First-principles data

- amorphous InGaZnO4 (cooled at 3 K/ps), O atom (neighbours Ga at 1.87 Å (which has 3 O), Ga at 1.89 Å (4 O), Zn at 2.05 Å (4 O); 2.21 Å from the defect) at an O vacancy holding one H (charge -1; as H on metal; the missing O was bonded to 1 In, 1 Ga and 1 Zn; nearest metals Zn at 1.7 Å, In at 2.0 Å, Ga at 2.6 Å, Ga at 3.4 Å and Ga at 3.6 Å): r2SCAN ΔSCF (remark: not checked against measurements; a learned potential made the glass; metals trap two of the electrons, and in HSE06 such forms are almost never as stable as charge +1; without the cell's charged background, about 0.2 eV higher per unit of positive charge) O 1s XPS binding energy shift vs. the mean over O atoms in the defect-free film -0.30 eV
- gas-phase ligand exchange MoO2(acac)2 + BCl3 → MoO2(acac)Cl + BCl2OC(CH3)(CHC(CH3)(O)), acac: acetylacetonate: PBE0-D3(BJ)//ωB97X-D3(BJ) (remark: not checked against measurements; part of the path wasn't followed, so the barrier may be higher) enthalpy barrier at 298 K for the singlet channel relative to the free reactants 25.2 kJ/mol